| Formula | Space group | Method | 11 component of the elastic stiffness tensor in Voigt notation [GPa] | 12 component of the elastic stiffness tensor in Voigt notation [GPa] | 13 component of the elastic stiffness tensor in Voigt notation [GPa] | 33 component of the elastic stiffness tensor in Voigt notation [GPa] | 44 component of the elastic stiffness tensor in Voigt notation [GPa] | 14 component of the elastic stiffness tensor in Voigt notation [GPa] |
|---|---|---|---|---|---|---|---|---|
| rhombohedral Sr<sub>2</sub>O(CN<sub>2</sub>) | R-3m | r²SCAN | 108 | 47.9 | 53.5 | 162 | 6.3 | 2.0 |